CaMgO4 in P21/c; SevenNet-0 (machine-learned potential); formation energy -1.77 eV per atom
Cu2Ag2In3Sn in Pmm2; PBE; formation energy 0.04 eV per atom
Hf3As2S3 in P-62m; PBE (remark: doubtful: it includes the strain energy of another functional's geometry); formation energy -1.14 eV per atom
TiSn4S10 in C2/m; PBE+D3(BJ); formation energy -0.69 eV per atom
HfNb5N6 in P-6m2; MACE-MPA-0 (machine-learned potential); formation energy -1.22 eV per atom
HgSnSe3 in P3m1, two-dimensional crystal, number of layers: 1; PBEsol+D3 (remark: doubtful: it includes the strain energy of another functional's geometry); formation energy -0.12 eV per atom
Co3ZnF8 in P2/m; PBE; formation energy -1.84 eV per atom
H4CdZnO4 in P2/m, two-dimensional crystal, number of layers: 1; rev-vdW-DF2; formation energy -1.09 eV per atom
GeBi2Te4 in R-3m; rev-vdW-DF2; formation energy -0.18 eV per atom; vs experiment: formation enthalpy -114 kJ/mol
In2PBr in Pmn21; PBEsol+D3(BJ); formation energy -0.33 eV per atom
RbHInBP2O9 in P-1; SevenNet-l3i5 (machine-learned potential); formation energy -2.11 eV per atom
YCI in C2/m; PET-OMAD-S (machine-learned potential) (remark: doubtful: it includes the strain energy of another functional's geometry); formation energy -0.99 eV per atom